Simulation summary

crystal; space group; method; result
Ga-1212 (Sr2YCu2GaO7); -; r2SCAN meta-GGA; "rms atomic displacement of strontium per Cartesian direction at 298 K 0.087 angstrom; rms atomic displacement of yttrium per Cartesian direction at 298 K 0.068 angstrom; rms atomic displacement of copper per Cartesian direction at 298 K 0.072 angstrom; rms atomic displacement of gallium per Cartesian direction at 298 K 0.074 angstrom; rms atomic displacement of oxygen per Cartesian direction at 298 K 0.090 angstrom"
Sr2NiN2; I4/mmm; r2SCAN meta-GGA; "rms atomic displacement of strontium per Cartesian direction at 298 K 0.083 angstrom; rms atomic displacement of nickel per Cartesian direction at 298 K 0.082 angstrom; rms atomic displacement of nitrogen per Cartesian direction at 298 K 0.092 angstrom"
Rb2MnF4; I4/mmm; r2SCAN+U; "rms atomic displacement of rubidium per Cartesian direction at 298 K 0.127 angstrom; rms atomic displacement of manganese per Cartesian direction at 298 K 0.093 angstrom; rms atomic displacement of fluorine per Cartesian direction at 298 K 0.137 angstrom"
ZrTi3N; Pm-3m; r2SCAN meta-GGA; "rms atomic displacement of zirconium per Cartesian direction at 298 K 0.069 angstrom; rms atomic displacement of titanium per Cartesian direction at 298 K 0.076 angstrom; rms atomic displacement of nitrogen per Cartesian direction at 298 K 0.070 angstrom"
Mg2FeTeO6; P1; r2SCAN+U; "rms atomic displacement of magnesium per Cartesian direction at 298 K 0.075 angstrom; rms atomic displacement of iron per Cartesian direction at 298 K 0.074 angstrom; rms atomic displacement of tellurium per Cartesian direction at 298 K 0.054 angstrom; rms atomic displacement of oxygen per Cartesian direction at 298 K 0.074 angstrom"
ZnGaAlTe4; I-4; r2SCAN+rVV10; "rms atomic displacement of zinc per Cartesian direction at 298 K 0.123 angstrom; rms atomic displacement of gallium per Cartesian direction at 298 K 0.114 angstrom; rms atomic displacement of aluminum per Cartesian direction at 298 K 0.109 angstrom; rms atomic displacement of tellurium per Cartesian direction at 298 K 0.108 angstrom"
Tm(OH)2Cl; Pnma; r2SCAN+rVV10; "rms atomic displacement of thulium per Cartesian direction at 298 K 0.075 angstrom; rms atomic displacement of oxygen per Cartesian direction at 298 K 0.085 angstrom; rms atomic displacement of hydrogen per Cartesian direction at 298 K 0.156 angstrom; rms atomic displacement of chlorine per Cartesian direction at 298 K 0.101 angstrom"
ScAu2Al; Fm-3m; r2SCAN meta-GGA; "rms atomic displacement of scandium per Cartesian direction at 298 K 0.123 angstrom; rms atomic displacement of gold per Cartesian direction at 298 K 0.155 angstrom; rms atomic displacement of aluminum per Cartesian direction at 298 K 0.105 angstrom"
LaAuTe2; Pbcm; r2SCAN+rVV10; "rms atomic displacement of lanthanum per Cartesian direction at 298 K 0.107 angstrom; rms atomic displacement of gold per Cartesian direction at 298 K 0.141 angstrom; rms atomic displacement of tellurium per Cartesian direction at 298 K 0.106 angstrom"
Ba2Cu2AlF12; P-1; r2SCAN meta-GGA; "rms atomic displacement of barium per Cartesian direction at 298 K 0.101 angstrom; rms atomic displacement of copper per Cartesian direction at 298 K 0.083 angstrom; rms atomic displacement of aluminum per Cartesian direction at 298 K 0.082 angstrom; rms atomic displacement of fluorine per Cartesian direction at 298 K 0.110 angstrom"
Li8NbO6; P-1; r2SCAN meta-GGA; "rms atomic displacement of lithium per Cartesian direction at 298 K 0.109 angstrom; rms atomic displacement of niobium per Cartesian direction at 298 K 0.061 angstrom; rms atomic displacement of oxygen per Cartesian direction at 298 K 0.080 angstrom"
InVO(PO4); P-1; r2SCAN+U; "rms atomic displacement of indium per Cartesian direction at 298 K 0.078 angstrom; rms atomic displacement of vanadium per Cartesian direction at 298 K 0.062 angstrom; rms atomic displacement of phosphorus per Cartesian direction at 298 K 0.061 angstrom; rms atomic displacement of oxygen per Cartesian direction at 298 K 0.079 angstrom"